DFT results

* ordered ZnTe0.25Se0.75 [R-3m, #166]: HSE06+D3 hole mass (harmonic mean over directions) 0.405 m_e, energy of mixing from ZnTe and ZnSe in the R-3m structure 6.522 meV/atom
* ordered In0.5Ga0.5S0.25Se0.75 [Pm, #6], two-dimensional (2D) nanosheet, 2 layers: rev-vdW-DF2 hole mass (harmonic mean over directions) 2.388 m_e
* Mg5VO6 [C2/m, #12]: DFT (r2SCAN) (remark: doubtful) hole mass (harmonic mean over directions) 5.521 m_e
* In3Ga3P2SbAs3 [P1, #1]: DFT (r2SCAN) hole mass (harmonic mean over directions) 0.084 m_e, energy of mixing from In3Ga3P2Sb4 and In3Ga3P2As4 in the C222 structure 8.981 meV/atom
* ordered In0.5Ga0.5S [P6_3mc, #186]: PBEsol+D3(BJ) hole mass (harmonic mean over directions) 0.321 m_e
* CaAl2O4 [P2_1/m, #11]: BLYP hole mass (harmonic mean over directions) 1.153 m_e
* InAt3 [C2/m, #12], two-dimensional (2D) nanosheet, 1 layer: MS-B86bl hole mass (harmonic mean over directions) 0.495 m_e
* chalcopyrite CdSiAs2: DFT-PBEsol hole mass (harmonic mean over directions) 0.105 m_e, highest zone-centre vibration of the computed cell 380.3 cm⁻¹
* ordered ZrIBr0.5Cl0.5 [P1, #1]: r2SCAN+D3(BJ)-ATM hole mass (harmonic mean over directions) 1.084 m_e, energy of mixing from ZrICl and ZrIBr in the Cm structure 1.760 meV/atom
* BaSr4Nb4O15 [P3m1, #156]: DFT (r2SCAN) hole mass (harmonic mean over directions) 1.488 m_e
* AgSbS2 [P2/c, #13]: SCAN hole mass (harmonic mean over directions) 0.484 m_e
* Cs4SeSO6 [P3m1, #156]: DFT (r2SCAN) (remark: doubtful) hole mass (harmonic mean over directions) 3.744 m_e